r²SCAN gives interstitial H in amorphous In-Si-Zn-O with an In:Si:Zn atomic ratio of 3:1:2 (Δμ = 0 relative to ½H2, E_F = CBM, sample 2 with 145 atoms) (remark: a learned potential made the glass; not checked against measurements) a minimum formation energy among the sites for charge +1 of -1.20 eV and a formation energy at the most stable site in charge state -1 (hydride only at charge -1) of 0.60 eV. r²SCAN predicts that interstitial H in amorphous In-Si oxide (In:Si = 5:1) (155-atom sample no. 4, Fermi level at the conduction band minimum, against ½H2) (remark: a learned potential made the glass; not checked against measurements; the trap may ionise in a larger cell; includes a lasting rearrangement of the glass) has a formation energy at the energetically preferred site for a hydroxyl beside a pair of trapped electrons, net charge -1 of 0.16 eV. DD-PBE0 predicts that interstitial H in amorphous In-Sn-Zn oxide (In:Sn:Zn = 3:1:2) (145-atom sample no. 3, Fermi level at the conduction band minimum, against ½H2) (remark: a learned potential made the glass; not checked against measurements) has a minimum formation energy among the sites for charge +1 of -1.04 eV, a formation energy at the most stable site in charge state -1 (hydride only at charge -1) of 0.89 eV and a formation energy at the energetically preferred site for a hydroxyl beside a pair of trapped electrons, net charge -1 of -0.07 eV. HISS predicts that interstitial H in amorphous Ga-Zn oxide (Ga:Zn = 1:2) (156-atom sample no. 4, Fermi level at the conduction band minimum, against ½H2) (remark: a learned potential made the glass; not checked against measurements; includes a lasting rearrangement of the glass) has a formation energy at the energetically preferred site for a hydroxyl beside a pair of trapped electrons, net charge -1 of -0.17 eV.